DFT results

Ca2HgTeO6 (P-1) by DFT-r2SCAN -> magnetic moment 0.0 μ_B/atom
MnBr2 (P-3m1), transition: Curie by r2SCAN+rVV10 fit to orders, mean field -> Curie temperature TC in the mean-field approximation (energy-mapping method) 167 K
La6Mg7Ag5 (P-62m, hexagonal) by DFT-r2SCAN -> incompressibility 45 GPa
GaV2O4 (I41md) by a study of an altermagnet's splitting in HSE06 (with r2SCAN+U's k-mesh correction) -> HSE06 mean altermagnetic band splitting 0.084 eV
Ra2SrMoO6 (P21, monoclinic) by DFT-HSE06 -> theoretical band gap Eg 3.4 eV
Gd2WO6 (Ccce, orthorhombic) by r2SCAN+rVV10 -> formation energy from the elements -3.3 eV atom⁻¹; vs measured: Gd2WO6 (C2/c): formation enthalpy -2824 kJ/mol
Ba2BiF (Cmcm) by DFT-r2SCAN -> mean atomic volume 35 Å3/atom
LiBF4 (Cmcm) by PBE0 -> formation energy from the elements -3.1 eV atom⁻¹; vs measured: LiBF4 (P3121): formation enthalpy -3.241 eV/atom (298 K)
CsGdSe2 (R-3m, rhombohedral) by r2SCAN+rVV10 -> magnetic moment 0.0 μ_B/atom
Na(H2SO4)(HSO4) (P1, triclinic) by r2SCAN+rVV10 -> formation energy from the elements -1.4 eV atom⁻¹
CrGeSbO6 (P42nm, tetragonal) by r2SCAN+U -> magnetic moment 0.0 μ_B/atom
Cs2PoO3 (P63, hexagonal) by DFT-r2SCAN -> crystal density 5.34 g/cc, ΔE vs. competing phases 19 meV/atom, E_coh 3.41 eV atom⁻¹